Simulation summary

Compound, Symmetry, System, Functional, Remark, Result
pristine Si0.5Ge0.5(100) with buckled dimers in a p(2×2) arrangement, -, "surface Si atom (bonded to 3 Ge, and to O of the adsorbate; 1.6 Å below the adsorbate-free surface's top heavy atom) beside adsorbed atomic O, coverage = 0.82/nm2", r2SCAN+rVV10, one random arrangement of the alloy; a bond of the surface opens, shortest Si–Ge bond length 2.39 angstrom; d_max(Si–Ge) 2.42 angstrom; Si–O(ads) bond length 1.68 angstrom
amorphous In-Ga-Zn-O (In:Ga:Zn = 2:1:3), -, "Zn atom (neighbours O at 1.91, 1.93, 1.99 and 2.01 Å; nearest metal Zn at 2.95 Å; 3.49 Å from the defect) at an O vacancy (charge +2; the missing O was bonded to 2 In and 2 Zn; nearest metals Zn at 1.8 Å, In at 2.6 Å, Zn at 2.6 Å, In at 2.7 Å and In at 3.4 Å)", LAK on r2SCAN geometries, such values missed their lab check; a learned potential made the glass; includes a lasting rearrangement of the glass, ⁶⁷Zn NQCC (C_Q) -21.6 MHz; EFG tensor asymmetry 0.32
"bare Si(100), with buckled dimers (p(2×2))", -, "one impact of a neutral 50 eV Kr atom, incident along the normal, aimed at a point 0.1 Å from the highest Si atom, on a line that passes 0.10 Å from Si at the top and 1.82 Å from Si 1.4 Å below the top, slab at 0 K, depths below the host's highest atom, negative above it", r2SCAN molecular dynamics, "the slab is thin for this impact; one trajectory, not a mean", depth coordinate of the projectile at time 1.2 fs -3.87 angstrom; depth coordinate of the projectile at time 7.3 fs -3.22 angstrom; depth coordinate of the projectile at time 13.4 fs -2.57 angstrom; depth coordinate of the projectile at time 19.5 fs -1.92 angstrom; depth coordinate of the projectile at time 26.2 fs -1.28 angstrom; depth coordinate of the projectile at time 27.6 fs -1.17 angstrom
HfO2, Pca21, "cleavage on the (100) plane, polar orthorhombic structure, axes b < c < a", r²SCAN, this method missed its lab check; may depend on the slab's thickness; leaves out plastic flow and lattice trapping, lowest mode-I Griffith critical stress intensity KG among all crack-front directions 1.05 MPa m^0.5; Griffith fracture toughness K_Ic (max. over crack front orientations) 1.11 MPa m^0.5
amorphous Ga-Zn mixed oxide with a molar Ga-to-Zn ratio of 2:1, -, "O atom (bonded to 2 Ga and 1 Zn; 2.90 Å from the defect) at interstitial H (charge -1; as H on metal; nearest metals Zn at 1.7 Å, Zn at 1.7 Å, Ga at 2.5 Å, Ga at 3.1 Å and Ga at 3.3 Å)", HSE06 on r2SCAN geometries, such values missed their lab check; a learned potential made the glass; usually not the lowest form at this charge; includes a lasting rearrangement of the glass, C_Q(¹⁷O) 5.80 MHz
amorphous In-Ga mixed oxide with a molar In-to-Ga ratio of 1:5, -, "O atom (neighbours Ga at 1.80 Å (which has 4 O), Ga at 1.80 Å (4 O); 2.68 Å from the defect) at an O vacancy with one H 3.2 Å away (charge -1; as H on metal; the missing O was bonded to 3 Ga; the metals nearest to the vacant site are Ga at 1.6 Å, In at 1.8 Å, Ga at 2.1 Å, Ga at 3.1 Å and Ga at 3.4 Å)", HSE06 ΔSCF on r2SCAN geometries, "not checked against measurements; a learned potential made the glass; metals trap two of the electrons, and in HSE06 such forms are almost never as stable as charge +1; without the cell's charged background, about 0.2 eV higher per unit of positive charge", O 1s XPS binding energy shift vs. the mean over O atoms in the defect-free film -0.92 eV
α-cristobalite SiO2(101) surface with 4.9 single silanol groups per nm², -, "band of the Si-O stretch of OH bonded to Hf and Si (one mode per cell) at the reacting site before the step O-HfI3* + H2S → O-HfI2(SH)* + HI (earlier: HfI4 binds at O-H and loses I as HI), A_cell = 1.6 nm²", rev-vdW-DF2, "not checked against measurements; less sure, as it couples to atoms that were held", IR intensity per cell from the dynamic dipole normal to the surface 48 km/mol
Si–N scission of a water-solvated silicon nitride cluster (Si(NH2)2F-NHSiH3) by H3PO4 in combination with the H3O⁺ cation, -, "1 M pre-complexed etchant, +3 explicit H2O, associative route", ωB97M-V/SMD//B3LYP-D4, this method missed its lab check, "Gibbs free energy of the reactant complex relative to the separated reactants at 25 °C -7.4 kJ/mol; Gibbs free energy of the first intermediate (adduct) relative to the separated reactants at 25 °C -36.9 kJ/mol; ΔG(separated reactants → TS2) at 25 °C with 3 H transfers in TS2 -29.3 kJ/mol; free energy of intermediate 2 (an adduct) with respect to the isolated reactants at 25 °C -76.5 kJ/mol; ΔG(TS3, Si–O formation) vs. separated reactants at 25 °C -33.6 kJ/mol; free energy of adduct intermediate IM3 with respect to the isolated reactants at 25 °C -79.7 kJ/mol"
Pca2_1 ZrO2 (010) slab in vacuum (6 cation layers), -, "P ∥ c, 2 NH3(ads) per face, 27 Å² cell", one-shot HSE06 on r2SCAN+rVV10 orbitals and geometries, not checked against measurements; the bare film is only metastable; sensitive to the arrangement of H, "Δ(E_vac − E_VBM) relative to the bare film (bulk VBM, mean of the two faces) -3.11 eV"
wurtzite AlN, -, "zirconium replacing aluminum adjacent to hafnium replacing aluminum (Zr_Al–Hf_Al), charge -1, spin 1/2, about Cs symmetry, nucleus: Hf with 5 N at 2.08 to 2.86 Å, part of the defect, 2.78 Å from the atom with the most spin", HSE06, hardly checked against measurements for such a metal; the isotropic part lacks core polarization, principal component of A(¹⁷⁷Hf) with the smallest absolute value 16.4 MHz; intermediate-magnitude principal value of the ¹⁷⁷Hf hyperfine tensor 29.6 MHz; hafnium-177 hyperfine interaction tensor eigenvalue farthest from zero 63.6 MHz
NO on Ru(0001) with 2.0 preadsorbed CH2CHCHCH2 per nm², -, lateral cell area: 1.02 nm², r2SCAN+rVV10//rev-vdW-DF2, the same calculation in rev-vdW-DF2 missed its lab check on clean surfaces, energy of adsorption (negative = exothermic) -3.02 eV; adsorption energy penalty vs. the clean surface (positive = weaker binding) -0.12 eV
"initially bare Al(111), then modified (added O: 7.3 per nm²)", -, "recoil ejection of O from the surface, kick along the outward normal to the O atom, which has 3 O-Al bonds to the surface and is outermost, 0.83 nm² cell at 0 K, one trajectory after a recoil of 10.56 eV", r2SCAN molecular dynamics, -, attractive force drawing O back to the surface after 57.34 fs 0.56 eV/Å; attractive force drawing O back to the surface after 72.28 fs 0.38 eV/Å; attractive force drawing O back to the surface after 88.89 fs 0.23 eV/Å
amorphous In-Ga-Zn oxide (In:Ga:Zn = 1:3:6), -, "O atom (bonded to 2 Ga and 1 Zn; 3.76 Å from the defect) at interstitial H (charge -1; as a hydroxyl; nearest metals Ga at 2.5 Å, Zn at 2.7 Å, Ga at 2.8 Å, Zn at 2.9 Å and In at 2.9 Å)", LAK on r2SCAN geometries, "such values missed their lab check; a learned potential made the glass; metals trap two of the electrons, and in HSE06 such forms are almost never as stable as charge +1; includes a lasting rearrangement of the glass; the sign means little, as η is near 1", C_Q(¹⁷O) 4.72 MHz
reaction Ir(cod)(Cp)* → Ir(cyclo[CCHCHCHCH])(cod)* + H* on Ir(211) precovered with 7.7 O per nm², -, "1.82 nm² cell, cod: 1,5-cyclooctadiene", RPBE//rev-vdW-DF2, "the barrier may be too low, as DFT didn't follow the whole path", energy barrier for the surface reaction from the adsorbed initial state 0.89 eV
Ag, Fm-3m, "freestanding 0.71-nm-thick (111)-oriented thin film, 3-atomic-layer slab, ordered N adsorption on the top side at a coverage of 6.9 × 10¹⁴ atoms/cm²", RPBE on rescaled r2SCAN geometries, -, DOS(EF) normalised by the number of atoms in the conductor 0.365 states/(eV atom)
gas-phase dissociative ionization e⁻ + HfCl(NMe2)3 → HfCl(NMe2)2 + NMe2⁺ (rearranged) + 2 e⁻, -, -, B2GP-PLYP-D3(BJ)//ωB97X-D3(BJ), not checked against measurements, thermodynamic threshold energy at 0 K 10.03 eV